Ge at the (10-12)[1-210] symmetric tilt grain boundary in hcp Ru, most stable site, one solute atom per 0.69 nm²; r²SCAN; shortest Ge-Ru distance from the solute 2.54 Å; Bader charge of the Ge solute 0.21 e; Voronoi volume of the Ge solute 13.0 Å³